Computed values

Task: estimate the SevenNet-l3i5 (machine-learned potential) result for Sr2ZrRuO6 (#53).
Answer: lowest zone-center optical phonon frequency (negative if imaginary) -98.97 cm⁻¹

Task: estimate the GGA-PBEsol result for CoCu (#187).
Answer: net magnetic moment μ 0.82 μ_B/atom